r2SCAN+rVV10 run on Ge3 S5 Se1 (Cm, no. 8), +2% biaxial strain parallel to (001) finished: cell length a = 13.59 angstrom, cell parameter along the b axis = 3.515 angstrom, lattice parameter c = 8.326 angstrom, calculated density = 4.034 g/cm^3, average nearest-neighbor distance = 2.396 angstrom, shortest Se–neighbor distance in the first coordination shell = 2.509 angstrom
PBEsol run on Al3 As2 Sb1 (Imm2, no. 44) finished: Voigt–Reuss–Hill shear modulus = 35.38 GPa, VRH-averaged elastic modulus E = 89.83 GPa, Poisson's ratio (Voigt–Reuss–Hill average) = 0.270, Vickers hardness predicted by an empirical model = 5.342 GPa, polycrystalline longitudinal sound velocity = 5.340 km/s
SG4 run on RhSn (P63/mmc) (remark: without LO-TO splitting) finished: maximum zone-center phonon frequency (no LO-TO splitting) = 211 cm^-1
r2SCAN run on Pd1 Ta8 (I4/mmm, no. 139), P = 3 GPa (remark: without LO-TO splitting) finished: maximum zone-center phonon frequency (no LO-TO splitting) = 181 cm^-1